Within HSE06 on r²SCAN geometries, a Zn atom (bonded to 4 O; 3.62 Å from the defect) at an O vacancy holding one H (charge -1; as H on metal; the missing O was bonded to 2 In and 1 Ga; nearest metals In at 1.8 Å, In at 1.8 Å, Ga at 2.1 Å, In at 3.1 Å and Ga at 3.2 Å) in amorphous multicomponent oxide with In, Ga and Zn cations in a mole ratio of 4:2:3 (remark: such values missed their lab check; a learned potential made the glass; it may ionize in a larger cell; metals trap two of the electrons, and in HSE06 such forms are almost never as stable as charge +1) is found to have a ⁶⁷Zn quadrupolar coupling constant C_Q of -18.7 MHz.
Within PBEsol on HSE06 geometries, a N–Cu defect pair (N_O–Cuᵢ) in sapphire (aluminum oxide) (charge +3, spin 3/2, about C1 symmetry, nucleus: O with 4 Al at 1.90 to 2.12 Å and 1 Cu at 1.91 Å, 2.73 Å from the atom with the most spin) is found to have a ¹⁷O A_iso of -11.6 MHz, a ¹⁷O anisotropic hfi parameter (A∥ − a)/2 of -10.5 MHz, a ¹⁷O quadrupole coupling constant of -3.50 MHz and a ∫(ρ↑ − ρ↓) dV over the atom's Voronoi cell of 0.179 electrons.
The band of the Si-O stretch of OH bonded to Al and Si (one mode per cell) at the reacting site after the step O-SiMe3* + AlMe2(OiPr) → O-AlMe(OiPr)* + SiMe4 (earlier: SiMe3(NMe2) binds at O-H and loses NMe2 as HNMe2) on α-cristobalite SiO₂(101) with a single-silanol density of 4.9 nm⁻² (1.6 nm² cell) was studied in r²SCAN+rVV10 (remark: such values missed their lab check in r2SCAN+rVV10; the product may have lower forms; less sure, as it couples to atoms that were held), where its ν̃_harm equals 818 cm-1 and its harmonic wavenumber after deuteration (H → D) equals 789 cm-1.
The reaction SnH4(g) + H* → SnH3* + H2(g) (exchange with a surface group; the molecule's Sn atom gives one of its own H atoms to the leaving group, and takes the surface's) at a surface Si atom on (111)-oriented Si surface capped with H atoms (1.15 nm² cell) was studied in HSE06-D3(BJ)//r²SCAN+rVV10 (remark: not checked against measurements), where its barrier height ΔE‡ referenced to the adsorbed reactant state equals 2.09 eV, its TS energy relative to isolated reactants equals 1.84 eV, its reverse barrier from the adsorbed products equals 2.48 eV and its overall kinetic barrier (largest E_later − E_earlier over all pairs of states, counting desorption) equals 2.09 eV.
the reaction Ni(tmeda)Cl2* → Ni(CH3N(CH2)CH2CH2N(CH3)CH3)Cl2* + H* on Ni/Si-terminated NiSi(111) precovered with 7.8 Ni per nm² (1.54 nm² cell, tmeda: tetramethylethylenediamine) was studied in RPBE//rev-vdW-DF2 (remark: may be bound too weakly, as this method favours another spin; the clean surface's value is doubtful; it binds differently on the clean surface), where its E_TS(covered) − E_TS(clean), both relative to the gas phase equals -1.15 eV.
a near-interface O vacancy complexed with 2 H atoms at GeO₂/Ge(001) (0.4 Å into the amorphous GeO2 from interface 1) was studied in r²SCAN (remark: one site in one model; shallow levels aren't counted), where its q for all E_F within the Ge band gap equals 0.00 e.
Al(CH3)2 adsorbed on Al-terminated θ-CuAl2(001) precovered with 2.2 Me-amd per nm² (1.83 nm² cell, Me-amd: N,N'-dimethylacetamidinate) was studied in rev-vdW-DF2 (remark: this method missed its lab check on clean surfaces; the layer has a lower arrangement that the search missed), where its formation energy relative to Al(s), CH₄(g) and H₂(g) equals 0.53 eV.
Within HSE, Ti at a substitutional site (Ti_Ge) in diamond-cubic germanium is found to have a Δr(Ti) from the lattice site, q = 0 of 0.22 Å, a nearest-neighbour Ti–Ge distance, charge state -1 of 2.48 Å and a Δr(Ti) from the lattice site, q = -1 of 0.18 Å.
Within r²SCAN, an O atom (bonded to 3 Ga at 1.86 to 1.94 Å) in gallium zinc oxide (amorphous, 5 Ga per 1 Zn) (defect-free, quenched sample 5) (remark: such values missed their lab check; a learned potential made the glass) is found to have a ¹⁷O C_Q of 5.23 MHz and a quadrupole asymmetry parameter η of 0.82.
The reaction Zr* + CH3CN(g) → Zr(CH3CN)* at the added Zr atom (originally bonded to 6 F) on β-ZrF₄(100) with one ZrF₄ adunit (1.54 nm² cell) was studied in ωB97M-V//r²SCAN+rVV10 (remark: not checked against measurements), where its reaction energy of the ligand's uptake equals -1.44 eV.
Within PBEsol with a finer k-mesh on r²SCAN+rVV10 geometries, a short-circuited TiN(111)/Hf₀.₅Zr₀.₅O₂(001)/TiN(111) capacitor with a polar Pca2_1 film and Ti-terminated electrodes (8 cation planes thick, ordered alloy, rock-salt TiN strained to fit the film, abrupt single-domain model, polarization counted from cubic fluorite, polarized from bottom to top, with one added H atom between cation planes 4 and 5 from the bottom, one per 79 Å², neutral cell) (remark: not checked against measurements; the film became distorted at an interface) is found to have a ΔE_f(added H), H₂ reference at 0 K, uncorrected of 1.80 eV.
a Ga dangling bond (backed by three N) with added H near the interface of Si3N4 on the polar faces of GaN (0.6 Å into the GaN from interface 1, the Ga face, (0001), of GaN against Si3N4) was studied in r²SCAN (remark: one site in one model; the defect moves or rebonds away from this site; a lower structure may be missing; not checked against measurements), where its E_bind(H) w.r.t. H_i 4.9 Å into GaN, positive if bound, E_F at CBM(GaN) equals 2.03 eV.
Within PBEsol ΔSCF on r²SCAN geometries, a Li–Li defect pair (Li_Ga–Li_Ga) in monoclinic gallium(III) oxide (charge 0, on the Ga site with 4 O at 1.84 to 1.87 Å, atom: O with 1 Li at 1.85 Å and 2 Ga at 1.87 Å, 1.8 Å from the defect) (remark: such values missed their lab check) is found to have an O 1s XPS chemical shift vs. the equivalent site in the defect-free crystal of -1.22 eV and an O 1s XPS chemical shift vs. the mean of all oxygen sites in the defect-free crystal of -1.44 eV.
the intermediate in the aqueous cleavage of the Si-F bond of Si(OH)3-F by acid hydrolysis with H3O⁺ (2 further explicit waters, etchant at 1 mol/L, associative path; at this point: adduct) was studied in B3LYP-D4/C-PCM, where its length of the Si–F bond to the leaving group equals 1.686 Å.
Within optB86b-vdW on r²SCAN geometries, dissolved Y in TaN (tantalum mononitride) [P-6m2] (rich limits set by the pure elements or spontaneous vacancies, ignoring other compounds) (remark: the same calculation in r2SCAN missed its lab check) is found to have a Q (V_Ta mechanism, equilibrium, Ta-rich, from the most stable site) of 6.63 eV and an activation energy for Ta-vacancy-mediated diffusion at equilibrium under N-rich conditions, referenced to the most stable site of 3.96 eV.
Within r²SCAN, crystalline GaSb (F-43m) containing 6.25 Se_Sb impurities per hundred Sb sites (1.1×10²¹ cm⁻³) (periodic array of neutral dopants, at the undoped r2SCAN+rVV10 lattice, no spin-orbit coupling) (remark: not checked against measurements) is found to have a penetration of the Fermi level into the rigid conduction band of the undoped host filled with as many electrons of 0.659 eV and a Fermi-level DOS of the undoped crystal in the rigid-band approximation (RBA) at the same electron density n of 6.5e+21 per eV per cm³.
Within HSE06 on r²SCAN+rVV10 geometries, gallium and phosphorus co-doped tetragonal-phase Hf₀.₅Zr₀.₅O₂ (P42/nmc), at 6.25% and 6.25% of cation sites, respectively (stress-free, one quasi-random Hf14Zr14Ga2P2O64 cell) (remark: the same calculation in r2SCAN+rVV10 missed its lab check; the tetragonal cell is distorted, and is tetragonal only on average) is found to have an energy relative to the polar orthorhombic Pca2_1 phase of -88.0 meV per formula unit.
the gas-phase reaction Hf(CH3O)(MeCp)2(CH3) + cyclo[CH2SiH2CH2SiH2] → Hf(CH2SiH2CH2SiH2(cyclo[CHCHCHCHC(CH3)]))(CH3O)(MeCp)(CH3) (second reactant: a molecular model of a carbosilane ring of two Si; surface modeled: a low-k organosilicate) was studied in PBE0-D3(BJ)//ωB97X-D3(BJ) (remark: not checked against measurements), where its ΔH of reaction at 298 K equals 31.6 kJ mol⁻¹.
the aqueous cleavage of the Si-O bond of Si(OH)3-OAs(OH)2 (a cluster model of arsenic-doped oxide) by two HF (3 further explicit waters, etchant at 1 mol/L, its parts already together, associative path) was studied in B3LYP-D4/C-PCM (remark: this method missed its lab check), where its Gibbs free energy rise ΔG (25 °C, between the two barrier-defining points of ωB97M-V) equals 48.0 kJ mol⁻¹.
A Zn atom (bonded to 4 O; 3.09 Å from the defect) at interstitial H (charge +1; as a hydroxyl; nearest metals Zn at 2.4 Å, Ga at 2.5 Å, Zn at 2.6 Å, Ga at 2.6 Å and Zn at 2.8 Å) in amorphous Ga-Zn oxide (Ga:Zn = 1:5) was studied in LAK on r²SCAN geometries (remark: such values missed their lab check; a learned potential made the glass), where its ⁶⁷Zn quadrupolar coupling constant C_Q equals -12.0 MHz.
An N atom (in C2H6N; bonded to 2 C, and to Ti of the surface) of the adsorbed product of the step Zr(NMe2)4 → Zr(NMe2)3* + NMe2* on bare TiN(100) (coverage 0.86 per nm²) was studied in r²SCAN ΔSCF on r²SCAN+rVV10 geometries (remark: its lab check passed, but had no case like this; the program warned about the relaxation's electronic state; the product may have lower forms; the hole is probably overscreened in this small cell), where its N 1s binding energy (referenced to the Fermi level, calibrated to one measured line) equals 398.00 eV, its ΔE_B(N 1s) relative to the substrate line equals 0.78 eV and its N 1s core-level shift from the substrate line (final-state part only) equals 1.05 eV.
A Mo atom (in F4Mo; bonded to 4 F, and to 2 O of the surface) of reacted MoF6 (split into F4Mo (on Hf and O) and 2 × F (on Hf)) on bare monoclinic HfO2(001) (coverage 0.95 per nm²) was studied in r²SCAN ΔSCF on r²SCAN+rVV10 geometries (remark: its lab check passed, but had no case like this; the surface is metastable, as it has a lower form; its calibration, in a metal, may not carry over; other products may be lower; less sure, as electrons probably drifted into a level that the hole pulls down; functionals disagree widely; less sure for a transition metal in a compound), where its E_B(Mo 3d5/2) (adsorbate-free surface E_vac = 0, calibrated to one experimental line) equals 240.06 eV.
A defect pair of a Mg atom occupying a Si lattice site and a vanadium atom occupying a Si lattice site in 4H-silicon carbide (4H polytype, charge -2, spin 1/2, on the quasi-cubic site of Si and the quasi-cubic site of Si, about C1 symmetry, nucleus: V with 4 C at 1.85 to 2.01 Å, part of the defect and with the most spin) was studied in DD-PBE0 on HSE06 geometries (remark: not checked against measurements), where its ⁵¹V quadrupolar coupling constant equals -4.26 MHz.
Within DD-r²SCAN, an Ag atom occupying a Ge lattice site (Ag_Ge) in rutile germania (net spin 0 μB at charge +1 and 1 μB at charge 0, in a metastable form at charge +1) (remark: such values missed their lab check) is found to have a structural relaxation energy of the q = +1 state from the atomic positions of the q = 0 state of 0.90 eV, a Huang–Rhys factor in charge state +1, starting from the geometry of charge state 0 of 13, an effective phonon energy ħΩ in charge state +1, along the +1/0 configuration coordinate of 63 meV, a structural relaxation energy of the q = 0 state from the atomic positions of the q = +1 state of 0.98 eV, a Huang–Rhys factor in charge state 0, starting from the geometry of charge state +1 of 14 and an effective phonon energy ħΩ in charge state 0, along the +1/0 configuration coordinate of 66 meV.